[HSE] CuInSe2 in R3m (remark: doubtful: it includes the strain energy of another functional's geometry): relative energy E_rel (reference: P-4m2 ordering) = 60.79 meV/atom
[GFN1-xTB (tight binding)] Ga4NPAs2 in Pmm2: relative energy E_rel (reference: P-4m2 ordering) = 18.33 meV/atom